Computed values

BaSrNi₂Zn₂Ge₄ (space group C222) by hybrid DFT (HSE06) → density of states within about 0.4 eV of the Fermi level 0.352 states/eV per atom